Calculated properties

Task: estimate the DFT-r2SCAN result for an O atom (bonded to 1 In and 2 Ga; to 1 In, 1 Ga and 1 Zn without the defect; 1.63 Å from the defect) at an O vacancy (charge +2; the missing O was bonded to 2 Ga and 1 Zn; nearest metals Ga at 1.8 Å, Zn at 1.9 Å, Ga at 2.7 Å, In at 3.1 Å and Zn at 3.1 Å) in amorphous In-Ga-Zn-O (In:Ga:Zn = 1:3:6) (remark: such values missed their lab check; a learned potential made the glass).
Answer: ¹⁷O quadrupolar coupling constant C_Q 5.40 MHz and η (EFG) 0.41

Q: What does HSE06 on r2SCAN geometries give for an O atom (bonded to 3 In and 1 Ga; 2.77 Å from the defect) at an O vacancy holding one H (charge -1; as H on metal; the missing O was bonded to 2 In and 1 Ga; nearest metals In at 1.9 Å, In at 2.0 Å, Ga at 2.8 Å, In at 3.4 Å and In at 3.4 Å) in indium gallium oxide (amorphous, 2 In per 1 Ga) (remark: such values missed their lab check; a learned potential made the glass; it may ionize in a larger cell; metals trap two of the electrons, and in HSE06 such forms are almost never as stable as charge +1; includes a lasting rearrangement of the glass)?
A: The ¹⁷O quadrupolar coupling constant C_Q is 1.83 MHz.

Q: What does HSE06 on r2SCAN geometries give for an O atom (bonded to 2 In and 1 Ga; 3.81 Å from the defect) at an O vacancy holding one H (charge -1; as H on metal; the missing O was bonded to 2 Ga; nearest metals Ga at 1.4 Å, Ga at 1.7 Å, Ga at 2.6 Å, In at 2.9 Å and In at 3.5 Å) in indium gallium oxide (amorphous, 1 In per 2 Ga) (remark: such values missed their lab check; a learned potential made the glass; metals trap two of the electrons, and in HSE06 such forms are almost never as stable as charge +1)?
A: The ¹⁷O quadrupolar coupling constant C_Q is 5.52 MHz.

Q: What does LAK on r2SCAN geometries give for an O atom (bonded to 3 In at 2.03 to 2.12 Å) in amorphous In-Ga-Zn oxide (In:Ga:Zn = 10:1:1) (defect-free, quenched sample 5) (remark: such values missed their lab check; a learned potential made the glass)?
A: The ¹⁷O quadrupolar coupling constant C_Q is 4.15 MHz.